Computed values

Compound & Symmetry & Theory & Result \\
\hline
RuRhTi$_2$ & P4/mmm, no. 123 & r2SCAN & theoretical band gap 0.00 eV \\
TaMnCoAl & F-43m & LDA & volume 12.4 Å³/atom \\